r2SCAN meta-GGA gives MgZn5S6 (C222) (uniaxially strained by -1% along [001]) an onset of strong absorption (10 per μm) of 4.266 eV, a reflectance at 589 nm of 17.20 %, a refractive index at 589 nm of 2.417, an extinction coefficient at 589 nm of 0.000, a refractive index at 193 nm of 3.050 and an extinction coefficient at 193 nm of 2.113.

DFT-LDA gives Mn2CoIn (F-43m) (remark: doubtful) a density of states within about 0.2 eV of the Fermi level of 0.521 states/eV per atom, a mean Fermi velocity of 1.738 10⁵ m/s, a spin polarisation near the Fermi level of 28.36 % and a largest spin moment on one atom of 2.886 μB.